[r2SCAN, of the electrons alone, at long wavelengths] LiAlI4 in Pmn21: birefringence = 0.038, refractive index n = 1.938
[r2SCAN+rVV10] CsLiHfSe3 in Cmcm: static dielectric constant κ = 32
[r²SCAN] In3Sn4P3Se4 in P1: formation energy from the elements = -0.4 eV/atom
[r²SCAN] ScAuSi in P63mc: root mean square Fermi velocity = 2.49 10⁵ m/s